Calculated properties

* Mg2Ga in P-62m: r2SCAN ρ 3.32 g/cm³, signed distance to the hull of all other phases (positive above) -4 meV atom⁻¹, energy of cohesion 2.24 eV per atom, total density of states (TDOS) at E_F 0.30 per eV per atom [experimental value: Mg2Ga (P-62c): density = 3.25 g/cm³ (single crystal, X-ray density)]
* KLiBaH4 in I4mm: rev-vdW-DF2 ρ 2.85 g/cm³, signed distance to the hull of all other phases (positive above) 41 meV atom⁻¹
* θ-CuAl2 in I4/mcm: PBE ρ 4.36 g/cm³, signed distance to the hull of all other phases (positive above) 23 meV atom⁻¹, energy of cohesion 3.63 eV per atom, total density of states (TDOS) at E_F 0.35 per eV per atom [experimental value: density = 4.27 g/cm³ (θ)]
* Ti4AlSi7 in I-4m2: r2SCAN ρ 4.00 g/cm³, signed distance to the hull of all other phases (positive above) -9 meV atom⁻¹, energy of cohesion 5.14 eV per atom, total density of states (TDOS) at E_F 0.27 per eV per atom
* Al(SCN)S in Pmn2_1: r2SCAN+rVV10 ρ 2.04 g/cm³, signed distance to the hull of all other phases (positive above) 184 meV atom⁻¹, energy of cohesion 4.97 eV per atom
* Cd2PCl2 in P2_1/c: r2SCAN+rVV10 ρ 4.61 g/cm³, signed distance to the hull of all other phases (positive above) 18 meV atom⁻¹, energy of cohesion 2.68 eV per atom
* YMgTl2 in Fm-3m: PBE ρ 8.32 g/cm³, signed distance to the hull of all other phases (positive above) 44 meV atom⁻¹, energy of cohesion 2.65 eV per atom, total density of states (TDOS) at E_F 0.48 per eV per atom
* Li4MgTiAl2 in R-3m: r2SCAN ρ 1.96 g/cm³, signed distance to the hull of all other phases (positive above) 186 meV atom⁻¹, energy of cohesion 2.49 eV per atom, total density of states (TDOS) at E_F 0.38 per eV per atom
* ScGa3Al2 in P-3m1: r2SCAN ρ 5.08 g/cm³, signed distance to the hull of all other phases (positive above) 34 meV atom⁻¹, energy of cohesion 3.60 eV per atom, total density of states (TDOS) at E_F 0.31 per eV per atom
* TlSnBrF2 in Ima2: r2SCAN+rVV10 ρ 5.99 g/cm³, signed distance to the hull of all other phases (positive above) 108 meV atom⁻¹, energy of cohesion 3.55 eV per atom
* NaN3 in I4/mcm: PBEsol ρ 2.16 g/cm³ [experimental value: NaN3 (F5_1, trigonal, R-3m): density = 1.846 g/cm³]
* Ti2MoGe in Fm-3m: r2SCAN ρ 7.15 g/cm³, signed distance to the hull of all other phases (positive above) 152 meV atom⁻¹, energy of cohesion 5.11 eV per atom, total density of states (TDOS) at E_F 0.32 per eV per atom
* TiWRe2 in Fm-3m: r2SCAN ρ 16.58 g/cm³, signed distance to the hull of all other phases (positive above) -70 meV atom⁻¹, energy of cohesion 7.33 eV per atom, total density of states (TDOS) at E_F 0.27 per eV per atom
* BaAg2Se2 in I4_1/amd: r2SCAN+rVV10 ρ 5.89 g/cm³, signed distance to the hull of all other phases (positive above) 60 meV atom⁻¹, energy of cohesion 3.78 eV per atom
* SrCu2GeSe4 in I222: r2SCAN+rVV10 ρ 5.33 g/cm³, energy of cohesion 3.89 eV per atom, total density of states (TDOS) at E_F 0.012 per eV per atom [experimental value: SrCu2GeSe4 (orthorhombic, Ama2): density = 5.279 g/cm³ (single crystal, from X-ray cell)]
* LiAlCl4 in I4_1/a: r2SCAN+rVV10 ρ 2.01 g/cm³, signed distance to the hull of all other phases (positive above) 7 meV atom⁻¹, energy of cohesion 3.72 eV per atom